First-principles data

Ti5As3 (P63/mcm) was studied in SOGGA, where its volume equals 15.3 Å³ per atom. Ti8Ge (I4/mmm) was studied in MACE-MPA-0 (machine-learned potential) (remark: doubtful: it relaxed to a cell whose proportions differ from the given one's by over 8%), where its volume equals 16.6 Å³ per atom. Within vdW-DF-C09, CoTi2Te4 (C2/m) is found to have a volume of 22.0 Å³ per atom. Within r2SCAN, LaCuAg3Si2 (Amm2) (+1.5% biaxial strain parallel to (001)) is found to have a lattice constant a of 4.264 Å, a lattice constant b of 4.380 Å, a lattice constant c of 13.83 Å, a density of 7.487 g/cm³, a mean distance to the nearest neighbour of 2.597 Å and a shortest distance from Ag to its first shell of neighbours of 2.530 Å. Within HSE06, NbSnS2Se2 (R3m) (external pressure of 3 GPa) is found to have a calculated band gap of 0.00 eV. Within r²SCAN-L, Ti4Mn3Rh (P4/mmm) (remark: doubtful: it includes the strain energy of another functional's geometry) is found to have a formation energy of -0.42 eV per atom. Within SevenNet-l3i5 (machine-learned potential), Co2InAg3Au4 (Amm2) (remark: not the ground state) is found to have a formation energy of 0.10 eV per atom. CaSnCl4 (C2/m) (+3.6% biaxial strain in the (100) plane) was studied in r²SCAN+rVV10, where its volume equals 29.1 Å³ per atom. Pb2BiI (R-3m) was studied in LDA, where its bulk modulus equals 40 GPa. Within PBEsol, Ba2MgHgO4 (P2/m) is found to have a density of 5.154 g/cm³, a mean distance to the nearest neighbour of 2.088 Å, a lattice constant a of 6.827 Å, a lattice constant b of 4.053 Å, a lattice constant c of 6.985 Å and a β of the conventional cell of 110.1 °. Within HSE06, Ca4MgTe5 (R-3m) is found to have a formation energy of -1.65 eV per atom. orthorhombic NiGe ([100], [001] shear strain component = +2.4%) was studied in PBEsol+DMFT, where its largest lasting moment of a d shell in the paramagnet equals 0.019 μB, its largest instantaneous moment of a d shell equals 0.986 μB and its mass enhancement of the quasiparticles equals 1.157.